Computed values

Calculations on an isolated neutral H–Pb atom pair (lowest electronic state found, spin-unrestricted) with scalar-relativistic r2SCAN yield a ⟨S²⟩ at 0.07 Å of 3.75, a ⟨S²⟩ at 0.1 Å of 3.75, a ⟨S²⟩ at 0.125 Å of 3.75, a ⟨S²⟩ at 0.15 Å of 3.75, a ⟨S²⟩ at 0.2 Å of 3.75 and a ⟨S²⟩ at 0.25 Å of 3.75.